Crystal & Symmetry & Case & Theory & Remark & Surface energy [J/m2] \\
\hline
Co6Pd & C2/m & (100) surface, 11.7 Å film & PW91 & doubtful: it includes the strain energy of another functional's geometry & 2.7 \\
As3 In5 N2 & R3m & (11-20) slab, 7.9 Å film & r2SCAN meta-GGA & doubtful: it includes the strain energy of another functional's geometry & 0.3 \\